bare Ru(0001), surface Ru atom (bonded to H and 9 Ru, and to C of the adsorbate; level with the adsorbate-free surface's top heavy atom; one of 3 alike) beside reacted (benzene)(1,3-cyclohexadiene)ruthenium (split into C12H13Ru (on Ru) and H (on Ru)), coverage 0.99 per nm²
functional: PBEsol ΔSCF on r2SCAN+rVV10 geometries
remark: its lab check passed, but had no case like this; other products may be lower
BE(Ru 3d5/2) relative to the Fermi edge with single-line experimental calibration: 279.78 eV
Ru 3d5/2 relative binding energy (substrate line set to zero): -0.21 eV